At the LAK on r2SCAN geometries level, the β polymorph of Ga<sub>2</sub>O<sub>3</sub> (C2/m) with 9.5×10²⁰ tungsten atoms per cm³ in place of 2.5% of its gallium atoms (periodic neutral impurity centers, 6 O in the first coordination shell, pristine r2SCAN lattice vectors, non-SOC calculation) (remark: not checked against measurements; dopant states pin the Fermi level, so the carrier count is an estimate) shows a root-mean-square matrix element for electron scattering by dopants, multiplied by the cell volume, at wavevector transfer 0.67 Å⁻¹ and 1.19 eV from the band edge of 26 eV Å³.
According to HSE06 on r2SCAN geometries, Pb-doped Si (Fd-3m, 3.12 at.% substitutional Pb, 1.5×10²¹ cm⁻³) (periodically repeated neutral dopants, lattice constants fixed at the undoped r2SCAN values, no SOC) (remark: not checked against measurements) has a root-mean-square matrix element for electron scattering by dopants, multiplied by the cell volume, at wavevector transfer 1.15 Å⁻¹ and 0.13 eV from the band edge of 31 eV Å³.
At the r2SCAN level, 4H-SiC (P63mc) doped with arsenic to 1.3×10²¹ cm⁻³ (2.78% of the carbon sites) (charge-neutral periodic doping, hexagonal site bonded to 4 silicon atoms, cell fixed to the undoped r2SCAN lattice, dopant site symmetry 3m, no spin-orbit interaction) (remark: not checked against measurements; another form is close in energy, and other methods may prefer it) shows a root-mean-square matrix element for electron scattering by dopants, multiplied by the cell volume, at wavevector transfer 0.79 Å⁻¹ and 0.40 eV from the band edge of 70 eV Å³.
According to r2SCAN, heavily Sb-doped In<sub>2</sub>O<sub>3</sub> (Ia-3) with 3.12% substitution on the In sublattice (9.5×10²⁰ cm⁻³) (ordered array of neutral impurities, 6 nearest-neighbor O, pure host's r2SCAN lattice, local symmetry -3, spin-orbit coupling neglected) (remark: not checked against measurements; another form is close in energy, and other methods may prefer it) has a root-mean-square matrix element for electron scattering by dopants, multiplied by the cell volume, at wavevector transfer 0.62 Å⁻¹ and 1.21 eV from the band edge of 150 eV Å³.
According to r2SCAN, Cd-substituted ZnO (P63mc, Zn-site dopant fraction 6.25%, dopant concentration 2.6×10²¹ cm⁻³) (periodically repeated neutral dopants, lattice constants fixed at the undoped r2SCAN values, no SOC) (remark: not checked against measurements) has a root-mean-square matrix element for electron scattering by dopants, multiplied by the cell volume, at wavevector transfer 0.60 Å⁻¹ and 1.05 eV from the band edge of 42 eV Å³.
According to LAK on r2SCAN geometries, Ge:Pb (Fd-3m, [Pb] = 6.8×10²⁰ cm⁻³, 1.56% of Ge sites) (neutral dopants in a periodic supercell, undoped r2SCAN lattice parameters, without SOC, CBM taken at L) (remark: not checked against measurements) has a root-mean-square matrix element for electron scattering by dopants, multiplied by the cell volume, at wavevector transfer 0.96 Å⁻¹ and 0.02 eV from the band edge of 35 eV Å³.
According to TASK on r2SCAN geometries, crystalline GaAs (F-43m) containing 6.25 Al_Ga impurities per hundred Ga sites (1.4×10²¹ cm⁻³) (periodically repeated neutral dopants, lattice constants fixed at the undoped r2SCAN values, no SOC) (remark: not checked against measurements) has a root-mean-square matrix element for electron scattering by dopants, multiplied by the cell volume, at wavevector transfer 1.11 Å⁻¹ and 0.41 eV from the band edge of 45 eV Å³.
At the LAK on r2SCAN geometries level, Ge:P (Fd-3m, [P] = 2.0×10²⁰ cm⁻³, 0.463% of Ge sites) (neutral dopants in a periodic supercell, undoped r2SCAN lattice parameters, without SOC, CBM taken at L) (remark: not checked against measurements) shows a root-mean-square matrix element for electron scattering by dopants, multiplied by the cell volume, at wavevector transfer 1.11 Å⁻¹ and 0.03 eV from the band edge of 84 eV Å³.
According to TASK on r2SCAN geometries, Ge (Fd-3m) with Te on 1.56% of the Ge sites (6.8×10²⁰ cm⁻³) (periodic array of neutral dopants, at the undoped r2SCAN lattice, no spin-orbit coupling, conduction band edge taken at L) (remark: not checked against measurements) has a root-mean-square matrix element for electron scattering by dopants, multiplied by the cell volume, at wavevector transfer 0.96 Å⁻¹ and 0.02 eV from the band edge of 55 eV Å³.
At the HSE06 on r2SCAN geometries level, Si<sub>3</sub>Ge (P-4m2) doped with antimony to 7.5×10²⁰ cm⁻³ (6.25% of the germanium sites) (ordered alloy supercell, periodic charge-neutral doping, pristine r2SCAN lattice constants, SOC not included) (remark: not checked against measurements) shows a root-mean-square matrix element for electron scattering by dopants, multiplied by the cell volume, at wavevector transfer 0.57 Å⁻¹ and 0.21 eV from the band edge of 5 eV Å³.
At the HSE06 on r2SCAN geometries level, SnO<sub>2</sub>:Ta (P42/mnm, 3.12% of Sn sites, [Ta] = 8.6×10²⁰ cm⁻³) (periodically repeated neutral dopants, lattice constants fixed at the undoped r2SCAN values, no SOC) (remark: not checked against measurements) shows a root-mean-square matrix element for electron scattering by dopants, multiplied by the cell volume, at wavevector transfer 0.66 Å⁻¹ and 1.28 eV from the band edge of 20 eV Å³.
According to HSE06 on r2SCAN geometries, InP (F-43m) at a substitutional S doping level of 6.1×10²⁰ cm⁻³ (P-site dopant fraction x = 3.12%) (periodic dopant array, charge state q = 0, cell fixed to the undoped r2SCAN+rVV10 lattice, no SOC) (remark: not checked against measurements) has a root-mean-square matrix element for electron scattering by dopants, multiplied by the cell volume, at wavevector transfer 0.93 Å⁻¹ and 0.90 eV from the band edge of 120 eV Å³.
At the HSE06 on r2SCAN geometries level, Si-substituted GaN (P63mc, Ga-site dopant fraction 6.25%, dopant concentration 2.7×10²¹ cm⁻³) (periodically repeated neutral dopants, lattice constants fixed at the undoped r2SCAN values, no SOC) (remark: not checked against measurements) shows a root-mean-square matrix element for electron scattering by dopants, multiplied by the cell volume, at wavevector transfer 0.61 Å⁻¹ and 1.21 eV from the band edge of 42 eV Å³.
According to TASK on r2SCAN geometries, β-Ga2O3 (C2/m) with Br on 2.78% of the O sites (1.6×10²¹ cm⁻³) (periodic array of neutral dopants, site beside 3 Ga (1 of them tetrahedral), at the undoped r2SCAN lattice, no spin-orbit coupling) (remark: not checked against measurements; forms that distort the whole host were lower) has a root-mean-square matrix element for electron scattering by dopants, multiplied by the cell volume, at wavevector transfer 0.67 Å⁻¹ and 1.21 eV from the band edge of 69 eV Å³.
According to r2SCAN, SnO2 (P42/mnm) with Ge on 2.08% of the Sn sites (5.7×10²⁰ cm⁻³) (periodic array of neutral dopants, at the undoped r2SCAN lattice, no spin-orbit coupling) (remark: not checked against measurements) has a root-mean-square matrix element for electron scattering by dopants, multiplied by the cell volume, at wavevector transfer 0.57 Å⁻¹ and 1.07 eV from the band edge of 6 eV Å³.
At the r2SCAN level, Ge (Fd-3m) with Sn on 0.781% of the Ge sites (3.4×10²⁰ cm⁻³) (periodic array of neutral dopants, at the undoped r2SCAN lattice, no spin-orbit coupling, conduction band edge taken at L) (remark: not checked against measurements) shows a root-mean-square matrix element for electron scattering by dopants, multiplied by the cell volume, at wavevector transfer 0.96 Å⁻¹ and 0.02 eV from the band edge of 52 eV Å³.
At the r2SCAN level, F-substituted ZnO (P63mc, O-site dopant fraction 6.25%, dopant concentration 2.6×10²¹ cm⁻³) (periodically repeated neutral dopants, lattice constants fixed at the undoped r2SCAN values, no SOC) (remark: not checked against measurements) shows a root-mean-square matrix element for electron scattering by dopants, multiplied by the cell volume, at wavevector transfer 0.60 Å⁻¹ and 1.05 eV from the band edge of 32 eV Å³.
At the LAK on r2SCAN geometries level, InAs (F-43m) at a substitutional Te doping level of 5.6×10²⁰ cm⁻³ (As-site dopant fraction x = 3.12%) (periodic dopant array, charge state q = 0, cell fixed to the undoped r2SCAN+rVV10 lattice, no SOC) (remark: not checked against measurements) shows a root-mean-square matrix element for electron scattering by dopants, multiplied by the cell volume, at wavevector transfer 0.90 Å⁻¹ and 1.27 eV from the band edge of 42 eV Å³.
At the LAK on r2SCAN geometries level, Ge-doped 4H-SiC (P6₃mc, 1.56% of Si sites substituted, 7.6×10²⁰ cm⁻³) (charge-neutral periodic doping, hexagonal site bonded to 4 carbon atoms, cell fixed to the undoped r2SCAN lattice, dopant site symmetry 3m, no spin-orbit interaction) (remark: not checked against measurements; another form is close in energy, and other methods may prefer it) shows a root-mean-square matrix element for electron scattering by dopants, multiplied by the cell volume, at wavevector transfer 1.18 Å⁻¹ and 0.00 eV from the band edge of 5 eV Å³.
According to HSE06 on r2SCAN geometries, InP (F-43m) at a substitutional S doping level of 7.3×10²⁰ cm⁻³ (P-site dopant fraction x = 3.7%) (periodic dopant array, charge state q = 0, cell fixed to the undoped r2SCAN+rVV10 lattice, no SOC) (remark: not checked against measurements) has a root-mean-square matrix element for electron scattering by dopants, multiplied by the cell volume, at wavevector transfer 0.62 Å⁻¹ and 0.83 eV from the band edge of 150 eV Å³.
According to HSE06 on r2SCAN geometries, Cl-doped β-Ga<sub>2</sub>O<sub>3</sub> (C2/m, 2.78% of O sites substituted, 1.6×10²¹ cm⁻³) (periodic neutral impurity centers of C<sub>s</sub> symmetry, first shell of 3 Ga with 1 in tetrahedral coordination, pristine r2SCAN lattice vectors, non-SOC calculation) (remark: not checked against measurements) has a root-mean-square matrix element for electron scattering by dopants, multiplied by the cell volume, at wavevector transfer 0.67 Å⁻¹ and 1.21 eV from the band edge of 34 eV Å³.
At the LAK on r2SCAN geometries level, F-doped β-Ga<sub>2</sub>O<sub>3</sub> (C2/m, 2.78% of O sites substituted, 1.6×10²¹ cm⁻³) (periodic neutral impurity centers of C<sub>s</sub> symmetry, first shell of 3 Ga with 1 in tetrahedral coordination, pristine r2SCAN lattice vectors, non-SOC calculation) (remark: not checked against measurements; another form is close in energy, and other methods may prefer it) shows a root-mean-square matrix element for electron scattering by dopants, multiplied by the cell volume, at wavevector transfer 0.67 Å⁻¹ and 1.21 eV from the band edge of 49 eV Å³.
According to r2SCAN, InGaZnO<sub>4</sub>:Al (R3m, 11.1% substitution on the Ga site, [Al] = 1.4×10²¹ cm⁻³) (Ga and Zn on separate crystal planes, periodically arranged neutral dopants, cell fixed to the undoped r2SCAN one, spin-orbit interaction omitted) (remark: not checked against measurements) has a root-mean-square matrix element for electron scattering by dopants, multiplied by the cell volume, at wavevector transfer 0.73 Å⁻¹ and 1.51 eV from the band edge of 34 eV Å³.
At the TASK on r2SCAN geometries level, Ca-doped InGaZnO<sub>4</sub> (R3m, 6.25% of Zn sites, 7.7×10²⁰ cm⁻³) (Ga and Zn on separate crystal planes, periodically arranged neutral dopants, cell fixed to the undoped r2SCAN one, spin-orbit interaction omitted) (remark: not checked against measurements) shows a root-mean-square matrix element for electron scattering by dopants, multiplied by the cell volume, at wavevector transfer 0.60 Å⁻¹ and 1.09 eV from the band edge of 34 eV Å³.